With rev-vdW-DF2, we obtain for the reaction Ru(C2H5)Cp(CO)* → Ru(C2H5)(Cp)* + CO* on Ru(0001) a breaking Ru-C bond distance at the TS of 2.69 Å, an absolute value of the transition-state imaginary frequency, frozen slab of 71 cm^-1, a Bader charge on the adsorbate in the transition state (net) of -0.22 e and a ZPE(TS) − ZPE(reactant state) of -0.03 eV.